DFT (r2SCAN) predicts that Nb5 Te4 (I4/m) has a mean Bader charge (Nb) of 0.73 e and a mean Bader charge (Te) of -0.91 e.